DFT results

Formula	System	Method	Remark	Transition-state energy relative to the gas-phase reactant [eV]
reaction Ru(dmbd)(CO)3* → Ru(CO)3* + dmbd* on Ru(0001)	dmbd: 2,3-dimethylbutadiene	optB88-vdW//rev-vdW-DF2	the same calculation in rev-vdW-DF2 missed its lab check; the path may rise further; only an estimate, as no saddle converged	-2.32
SiBr(CH$_{3}$)$_{3}$* → Si(CH$_{3}$)$_{3}$* + Br* on Mo(110)	-	RPBE//rev-vdW-DF2	-	0.57